First-principles data

Compound  Space group  Theory  Result
monoclinic Sn₃BaGe  Cm  r2SCAN  ρλ figure of merit along the worst transport axis 42.6 ×10⁻¹⁶ Ω m²
orthorhombic PaCdI₂F₆  Cmmm  r2SCAN+rVV10  DOS at E_F with SOC 0.06 per eV per atom